[HSE06] Ga_As substitutional defect near the Al2O3/In0.5Ga0.5As(001) interface (cation-terminated In0.5Ga0.5As face), 8.0 Å deep in In0.5Ga0.5As, measured from interface 1 (upper cation-terminated (001) face of In0.5Ga0.5As against Al2O3), 2 Ga + 2 In neighbours (remark: one site in one model; this method missed its lab check): E_T,vert(0→-1) − E_V(In0.5Ga0.5As) = 0.73 eV, reorganization energy in the final charge state, q = 0 → -1 = 0.28 eV, E_T,vert(-1→0) − E_V(In0.5Ga0.5As) = 0.21 eV, reorganization energy in the final charge state, q = -1 → 0 = 0.24 eV, mass-weighted atomic displacement on charge capture or emission, ΔQ (0/-1) = 5.2 amu^½ Å